CuLiNaPS4 (No. 82)
functional: MS2
remark: doubtful: it includes the strain energy of another functional's geometry
Na2CuPS4–Li2CuPS4 mixing energy (I-4 endmembers as reference): -15.89 meV per atom